Calculated properties

Bi4S3Se3 (C2/m, No. 12)
functional: SevenNet-0+D3(BJ) (machine-learned potential)
polycrystalline shear modulus in the Voigt-Reuss-Hill approximation: 15.36 GPa
Young's modulus E in the Hill approximation: 41.20 GPa
VRH Poisson's ratio: 0.341